Simulation summary

Formula; Symmetry; Functional; Formation enthalpy [eV/atom]
Br1 Sb1 Sn1; P3m1, trigonal; r2SCAN+rVV10; -0.28